Simulation summary

MACE-MPA-0 (machine-learned potential) predicts that S3Se2TaTeZr2 (#8) (remark: doubtful: it includes the strain energy of another functional's geometry) has an energy of mixing from Zr2TaSe5Te and Zr2TaS5Te in the Cm structure of -2.309 meV/atom.